S replacing Si at the coincidence heterointerface of the tetragonal polymorph of MoSi2, (110) face, and the Ta-terminated (0001) face of WC-prototype TaN, area per solute 0.71 nm², supercell with 4:9 surface cells, rotation angle 0.1°, in-plane strains in TaN of 2.8% and 2.5%; r2SCAN (remark: not checked against measurements; an idealized interface, with no sites tried inside the TaN; the host has moments that may be an artifact; the conductor would break within itself first); free-surface segregation energy from a substitutional site in bulk MoSi2 (negative if bound) (solute on the TaN fracture surface) -4.69 eV
W in place of Si at the MoSi2(110) (tetragonal) / TiN(111) (Ti-terminated) coincidence interface, area per solute 0.71 nm², supercell with 4:9 surface cells, rotation angle 0.1°, in-plane strains in TiN of 0.9% and 0.6%; r2SCAN (remark: not checked against measurements; an idealized interface, with no sites tried inside the TiN; the conductor would break within itself first); free-surface segregation energy from a substitutional site in bulk MoSi2 (negative if bound) (solute on the MoSi2 fracture surface) -2.71 eV
Cu-for-Si substitution at the coincidence interface of Ti(0001) on tetragonal MoSi2(110), area per solute 0.71 nm², surface cell ratio 4:9, relative rotation 0.1°, residual Ti strain 2.8% / 2.5%; r2SCAN (remark: not checked against measurements; an idealized interface, with no sites tried inside the Ti; a lower structure may exist; a lower, rearranged form isn't counted; the conductor would break within itself first); free-surface segregation energy from a substitutional site in bulk MoSi2 (negative if bound) (solute on the Ti fracture surface) 0.25 eV